Task: estimate the PBEsol ΔSCF on r2SCAN+rVV10 geometries result for a V atom (in C6H18N3V; bonded to 3 N, and to Si of the surface) of the adsorbed product of the step Si-H* + V(NMe2)4 → Si-V(NMe2)3* + HNMe2 on Si(100)-(2×1), with one H on each dimer atom (coverage 0.85 per nm²) (remark: not checked against measurements; the product may have lower forms; about the mean of a spin-split line; less sure for a transition metal in a compound).
Answer: core-level V 2p3/2 binding-energy shift (relative to V bonded to O and 3 Cl in gaseous VOCl3) -5.65 eV